Calculated properties

| formula | symmetry | theory | principal component of the electric field gradient at the cobalt site [×10²¹ V/m²] | η of the EFG at Co | Co quadrupolar coupling constant C_Q (absolute value) [MHz] | highest ν_NQR(Co) [MHz] |
|---|---|---|---|---|---|---|
| Hf6CoPt2 | Amm2, orthorhombic | r2SCAN meta-GGA | 6.20 | 0.64 | 62.9 | 12.9 |